LaCoGa₅ intermetallic [No. 123] by r2SCAN => DOS within ~0.2 eV of EF 0.309 states/eV per atom, isotropic shear modulus μ (Hill approximation) 55.05 GPa, Young's modulus E in the Hill approximation 135.8 GPa, C11 168.0 GPa, C12 39.95 GPa, C13 45.53 GPa
magnesium zinc tin oxide (MgZnSnO₄) [No. 74] by rigid-ion Morse (force field) => min. optical phonon freq. at Γ (imag. as negative) 130.9 cm⁻¹
NbWV₄ intermetallic [No. 216] by OFR2 => DOS within ~0.2 eV of EF 0.489 states/eV per atom
Ta₅Au intermetallic [No. 12] by r2SCAN => cell volume per atom 17.9 Å³/atom
InGa₂AlN₂As₂ [No. 6] by PBEsol => min. optical phonon freq. at Γ (imag. as negative) 47.09 cm⁻¹
InGaAl₄P₂Sb₄ [No. 8] by HSE06 => average distance between Ga and its 4 nearest neighbours 2.558 Å, average distance between In and its 4 nearest neighbours 2.701 Å
Fe2P-type Pd₂Ge by r2SCAN => min. optical phonon freq. at Γ (imag. as negative) 54.04 cm⁻¹
VRh intermetallic [No. 65], +0.8% uniaxial strain parallel to [001] by r2SCAN => min. optical phonon freq. at Γ (imag. as negative) 141.9 cm⁻¹
InSbS₃ [No. 12], ε_biax = +0.5% in the (100) plane by r2SCAN+D3(BJ) => min. optical phonon freq. at Γ (imag. as negative) -31.02 cm⁻¹
PoGa2S4 [I4/m] by LDA => min. optical phonon freq. at Γ (imag. as negative) 96.39 cm⁻¹
Al₂PN [No. 115] by LAK => AlP–AlN mixing energy (F-43m endmembers as reference) 329.4 meV atom⁻¹
TaPt2S3Se3 [P3m1], -1.6% uniaxial strain along [1-100] by rMS-RPBEl => DOS within ~0.2 eV of EF 0.228 states/eV per atom
magnesium scandium iridium germanide (MgScIrGe) [No. 216] by MS0 => E_f -0.53 eV atom⁻¹
TiPtFeAl intermetallic [No. 119] by PBEsol+DMFT => theoretical Eg 0.00 eV
Zn2HfSnO6 [R3] by PBEsol => cell volume per atom 11.4 Å³/atom
Ti₃Mo intermetallic [No. 71] by LDA => min. optical phonon freq. at Γ (imag. as negative) 87.52 cm⁻¹